hexagonal Hf₄AlN₂Te (P6̄m2)
functional: GGA-PBEsol
phonon-limited resistivity at 300 K: 31.7 μΩ cm

B3 BeSe, -0.5% (001) biaxial strain
functional: r2SCAN+rVV10
volume: 17.0 Å³ per atom

Mg3SSe2 (P3m1)
functional: GGA-PBEsol
volume: 24.9 Å³ per atom

TaWO4 (P-421m)
functional: DFT-LDA
calculated band gap: 0.00 eV

InGa3As2Sb2 (Amm2), at 8 GPa
functional: B3LYP+SOC
volume: 25.4 Å³ per atom

monoclinic Mg₃Zn₂O₅ (C2/m), +1.5% (010) biaxial strain
functional: HSE
longest distance from Mg to its first shell of neighbours: 2.148 Å
strain normal to the (010) plane: -0.810 %

WMoS3Te (P3m1)
functional: r2SCAN+D3(BJ)
lowest optical phonon at the zone centre (negative if imaginary): 28.95 cm⁻¹

trigonal VTa₂ (P3̄m1), using the VMo₂ cell parameters
functional: HSE
calculated band gap: 0.00 eV

tetragonal LuBiV₂O₈ (I4̄)
functional: PET-OMat-S (machine-learned potential)
shear modulus (Hill average): 52.27 GPa
Young's modulus (Hill average): 139.2 GPa
elastic constant C11: 226.7 GPa
elastic constant C12: 117.4 GPa
elastic constant C13: 94.92 GPa
elastic constant C33: 186.9 GPa

cubic CaYCuAg (F4̄3m)
functional: GGA-PBEsol
bulk modulus: 61 GPa

Al6Si5 (R-3c), -2.4% biaxial strain in the (0001) plane, other dimensions held
functional: r2SCAN+D3(BJ)-ATM
energy relative to the unstrained cell: 14.06 meV/atom
mean in-plane stress, positive in tension: -5.160 GPa

fluorite-type LaH₂, +3% (110) biaxial strain
functional: MS-PBEl
density of states within about 0.2 eV of the Fermi level: 0.319 states/eV per atom
mean Fermi velocity: 5.149 10⁵ m/s
energy relative to the unstrained cell: 10.62 meV/atom
mean in-plane stress, positive in tension: 3.716 GPa

tetragonal Y₃Li₂Ag (P4/mmm)
functional: GGA-PBEsol
density of states within about 0.2 eV of the Fermi level: 0.992 states/eV per atom
shear modulus (Hill average): 22.51 GPa
Young's modulus (Hill average): 57.25 GPa
elastic constant C11: 62.83 GPa
elastic constant C12: 35.21 GPa
elastic constant C13: 31.56 GPa

monoclinic Ag₅Sn (C2)
functional: GGA-PBEsol
volume: 17.6 Å³ per atom

trigonal Li₂Nb₂Se₃Te (P3m1)
functional: DFT-LDA
electron effective mass: 0.48 electron masses

ScSb3Se4Te2 (Cm)
functional: rVV10
lowest optical phonon at the zone centre (negative if imaginary): 42.62 cm⁻¹

rock salt ScN, -1.5% (110) biaxial strain
functional: LAK
energy relative to the unstrained cell: 8.796 meV/atom
mean in-plane stress, positive in tension: -8.216 GPa

trigonal Na₂SrS₂ (P3̄m1)
functional: PET-MAD-S 1.6 (machine-learned potential)
shear modulus (Hill average): 24.93 GPa
Young's modulus (Hill average): 62.01 GPa
elastic constant C11: 75.38 GPa
elastic constant C12: 25.21 GPa
elastic constant C13: 25.30 GPa
elastic constant C33: 61.87 GPa

Zr2AgAl2 (P4/mbm)
functional: N12
formation energy: -0.37 eV per atom

tetragonal K₂CrH₅ (P4/mmm)
functional: r²SCAN
remark: not the ground state
formation energy: -0.25 eV per atom

hexagonal NaAlAsH (P6₃mc)
functional: PBEsol+D3(BJ)-ATM
volume: 17.6 Å³ per atom

cubic In₃Ga (Pm3̄m)
functional: BEEF-vdW
remark: without LO-TO splitting
highest zone-center phonon: 106 cm⁻¹

trigonal LaLi₂InO₄ (P3̄m1)
functional: GGA-PBEsol
remark: doubtful
hole mass (harmonic mean over directions): 2.190 m_e

hexagonal ZrNbAl₄ (P6/mmm)
functional: SCAN
volume: 17.0 Å³ per atom